crystal & case & method & remark & O K-edge absorption cross section at the 1st of 3 peaks [Mb] & absolute height of the 2nd of 3 peaks in the oxygen K-edge absorption spectrum [Mb] & O K-edge absorption cross section at the 3rd of 3 peaks [Mb] \\
\hline
non-crystalline In–Ga–Zn oxide with [In]:[Ga]:[Zn] = 2:3:1 & O atom (neighbours Zn at 1.96 Å (which has 4 O), In at 2.06 Å (5 O), In at 2.10 Å (5 O); 2.63 Å from the defect) at an O vacancy (charge 0; the missing O was bonded to 2 Ga and 1 Zn; nearest metals Ga at 1.5 Å, Zn at 1.8 Å, In at 2.5 Å, Ga at 3.0 Å and Zn at 3.2 Å), 1 eV line broadening, absolute energy scale set by the measured peak of ZnO & r²SCAN with half a core hole & not checked against measurements; a learned potential made the glass & 1.00 & 0.83 & 0.80 \\